formula, symmetry, method, mean linear thermal expansion from 300 to 1000 K by r2SCAN [10⁻⁶/K], thermal pressure coefficient at 300 K by r2SCAN [MPa/K], mean Grüneisen parameter at 300 K by r2SCAN, mean linear thermal expansion at 300 K by r2SCAN with dispersion forces [10⁻⁶/K]
Al11Cu4Mn13Te32, "P-4, No. 81", "r²SCAN+rVV10, quasi-harmonic to first order", 6.7, 0.72, 0.55, 6.1
Ni2S3Te, "P21, No. 4", "r²SCAN+rVV10, quasi-harmonic to first order", 11.7, 2.69, 1.21, 11.4